interstitially incorporated O2 molecule in amorphous-phase InGaZnO4, charge 0, as a triplet O2 molecule, with O bonded to Zn at 2.47 Å, and O bonded to In at 2.52 Å, In at 2.59 Å | r2SCAN (remark: a learned potential made the glass) | O-O bond length 1.224 Å | highest harmonic wavenumber of the defect's atoms, with the host held 1438 cm-1 | mean Bader charge of that O -0.12 e